{"formula": "FePt2", "sg": "I41/amd", "case": "(0 0 1) surface plane, slab thickness = 17.2 Å", "xc": "HISS", "magnetic moment [μB/atom]": 1.31}
{"formula": "Pd3CuAu4", "sg": "Cmmm", "xc": "r²SCAN", "volume [Å³/atom]": 15.8}
{"formula": "La4FeCuCo2Ge8", "sg": "Cm", "xc": "DFT-LDA", "density of states within about 0.4 eV of the Fermi level [states/eV per atom]": 0.582}
{"formula": "lithium metagallate", "sg": "I-42d", "case": "(1 1 0) surface plane, slab thickness = 7.9 Å", "xc": "HSE", "calculated band gap [eV]": 4.38, "experiment": "bulk LiGaO2 (orthorhombic, Pna21): band gap = 5.6 eV"}
{"formula": "Pd3Te2", "sg": "R32", "case": "(0001) surface plane, slab thickness = 10.6 Å", "xc": "GGA-PBEsol", "surface energy [J/m2]": 1.14}
{"formula": "Ti4CuAl", "sg": "P4/mmm", "case": "neutral Cu-on-Ti antisite (next to 4 Al and 8 Ti), 24-atom cell", "xc": "r²SCAN", "remark": "doubtful: the average over energy may be far from the value at the Fermi level itself, and can even change the other way", "density of states within about 0.4 eV of the Fermi level [states/eV per atom]": 0.830}
{"formula": "CaYNi2As2", "sg": "P63/mmc", "case": "substitutional copper on the nickel site (Cu_{Ni}), on 1 of 12 sublattice sites", "xc": "GGA-PBEsol", "density of states within about 0.4 eV of the Fermi level [states/eV per atom]": 0.522}
{"formula": "V12MoWMn2", "sg": "I4/mmm", "xc": "HSE", "density of states within about 0.4 eV of the Fermi level [states/eV per atom]": 0.944, "energy of mixing from V6MoMn and V6WMn in the P4/mmm structure [meV/atom]": -0.283}